Q: What does hybrid DFT (HSE06) give for a neutral Mg vacancy in MgY2Cu2 (P4/mbm) (30-atom cell, from the pure elements) (remark: doubtful: it includes the strain energy of another functional's geometry)?
A: The formation energy is 1.55 eV.

Task: estimate the PET-OMAD-S (machine-learned potential) result for the (11$\bar{2}$0) surface of ordered Sn$_{0.2}$Ge$_{0.8}$S$_{0.4}$Te$_{0.6}$ (R3m) (film thickness 6.1 Å).
Answer: surface energy 0.46 J/m²

Q: What does TASK give for the neutral Mg vacancy in MgY$_{2}$SiO$_{6}$ (R$\bar{3}$) (40-atom host supercell)?
A: The calculated widest gap near the Fermi level is 6.576 eV and the calculated gap between filled and empty levels is 0.000 eV.

Q: What does DFT (r2SCAN) give for the (10$\bar{1}$0) surface of YPt$_{2}$Sn (P6$_{3}$/mmc) (film thickness 3.9 Å)?
A: The density of states within about 0.2 eV of the Fermi level is 0.647 states/eV per atom.